Computed values

second intermediate in the aqueous cleavage of the Ge-N bond of GeF3-NHGe(OH)3 (a cluster model of the oxidised surface of a nitride of Ge) by water, 3 further explicit waters, in pure water, associative path; at this point: adduct | B3LYP-D4/C-PCM | Ge–N distance to the leaving group: 1.824 Å | interatomic distance between Ge and O in the new bond: 1.803 Å | angle θ between the newly formed bond and the bond to the leaving group (LG): 129 degrees